DFT results

Compound & Space group & Case & Method & Remark & Local p-channel spin population (PAW-sphere projection) [electrons] \\
\hline
h-BN & P63/mmc & B on N's site next to B on N's site, at the measured lattice, charge -1, spin 1/2, about Cs symmetry, nucleus: N with 3 B at 1.38 to 1.43 Å, 2.53 Å from the atom with the most spin & HSE & - & -0.004 \\
wurtzite aluminium nitride & P63mc, #186 & K-for-Al substitution (K_Al), charge +1, spin 3/2, about C3v symmetry, nucleus: N with 4 Al at 1.90 to 1.97 Å and 1 K at 2.92 Å, 3.19 Å from the atom with the most spin & HSE & a state with opposed spins is lower; the ground state is unsure & 0.016 \\